Simulation summary

Compound; Space group; Functional; E_f [eV/atom]
Co3Ru3NbTa; P4mm; LDA; -0.18